{"formula": "ScGe", "sg": "Cmcm", "xc": "LAK", "remark": "not checked against measurements", "Fermi surface area summed over both spins [Å⁻²]": 19.3, "mean Fermi velocity [×10⁵ m/s]": 5.43, "density of states at the Fermi level [states/(eV atom)]": 0.436}
{"formula": "clean Si(100)-p(2×2) (buckled dimers) + 3.4 HBr/nm²", "case": "recoil ejection of Br from the surface, kick along the outward normal to the Br atom, which has 1 Br-Si bond to the surface and is outermost, 1.18 nm² cell at 0 K", "xc": "r²SCAN molecular dynamics", "remark": "this method missed its lab check on differences between elements' cohesive energies; from the kinematics of one elastic head-on hit from behind, so not a sputtering threshold", "minimum He ion energy to give the threshold recoil [eV]": 26.9, "minimum Ne ion energy to give the threshold recoil [eV]": 7.58, "minimum Ar ion energy to give the threshold recoil [eV]": 5.49, "minimum Kr ion energy to give the threshold recoil [eV]": 4.89, "minimum Xe ion energy to give the threshold recoil [eV]": 5.19, "minimum electron energy to give the threshold recoil [keV]": 154}